DFT results

Crystal & Symmetry & Case & Method & Formation energy [eV] \\
\hline
Ir$_3$HfLa$_4$O$_{14}$ & R$\bar{3}$m & neutral vacancy on the O sublattice (V$_{\mathrm{O}}$), under oxygen-rich conditions & r2SCAN & 4.0 \\
Nb5C2 & C2/c & neutral C vacancy, C-rich & r2SCAN & 2.4 \\
CsAsS2 & C2/m & neutral As vacancy, As-rich & r²SCAN+rVV10 & 1.4 \\
V$_3$Al$_2$Na$_3$O$_{12}$ & Ia$\bar{3}$d & neutral vacancy on the O sublattice (v$_{\mathrm{O}}$), under oxygen-rich conditions & r²SCAN+U & 5.2 \\
Pt$_2$Co & I4/mmm & neutral vacancy on the Co sublattice (V$_{\mathrm{Co}}$), under cobalt-rich conditions & r2SCAN & 1.6 \\
InAlN2 & Pmc21 & neutral N vacancy, N-rich & r2SCAN & 2.8 \\
Al$_2$Cd$_{17}$Si$_6$O$_{32}$ & P$\bar{1}$ & neutral vacancy on the Cd sublattice (V$_{\mathrm{Cd}}$), under cadmium-rich conditions & r2SCAN & 3.0 \\
Ca$_6$Sb$_2$Te$_3$ & C2/m & neutral vacancy on the Te sublattice (V$_{\mathrm{Te}}$), under tellurium-rich conditions & r²SCAN+rVV10 & 4.2 \\
Hf$_2$Sc$_2$HgN$_3$ & P6$_3$/mmc & neutral vacancy on the N sublattice (V$_{\mathrm{N}}$), under nitrogen-rich conditions & LDA & 4.0 \\
PaNiLaBaO$_6$ & Pc & neutral vacancy on the O sublattice (V$_{\mathrm{O}}$), under oxygen-rich conditions & r²SCAN+U & 6.1 \\
Cd$_2$Ba$_6$As$_2$S$_5$ & R$\bar{3}$m & neutral vacancy on the S sublattice (V$_{\mathrm{S}}$), under sulfur-rich conditions & r2SCAN & 4.8 \\
MoTi$_4$N$_4$ & I4/m & neutral vacancy on the N sublattice (V$_{\mathrm{N}}$), under nitrogen-rich conditions & r2SCAN & 3.5 \\
Cd$_3$AgCa$_2$As$_4$ & P$\bar{3}$m1 & neutral vacancy on the Ca sublattice (V$_{\mathrm{Ca}}$), under calcium-rich conditions & r2SCAN & 4.8 \\
Fe3NiAl4 & P4/mmm & neutral Fe vacancy, Fe-rich & r2SCAN & 0.5 \\
U$_3$ThMnN$_8$ & I4mm & neutral vacancy on the N sublattice (V$_{\mathrm{N}}$), under nitrogen-rich conditions & r2SCAN & 0.0 \\
NiZnBa$_2$O$_5$ & Amm2 & neutral vacancy on the O sublattice (V$_{\mathrm{O}}$), under oxygen-rich conditions & r²SCAN+U & 0.7 \\